Computed values

Crystal & Case & Theory & Mean bond length from Ru to the ligand's thiol S [Å] & Average ruthenium–water bond length [angstrom] & Count of donated hydrogen bonds to outer-sphere water & Hydrogen-bond number NHB (donor: outer waters, acceptor: solute) \\
\hline
aqueous [Ru(CH3S)(H2O)5]²⁺ & octahedral, doublet, ligand bound by 1 thiol S; ligand, in any protonation state: methanethiolate & B3LYP-D4/C-PCM with 12 explicit outer waters & 2.228 & 2.132 & 10 & 4 \\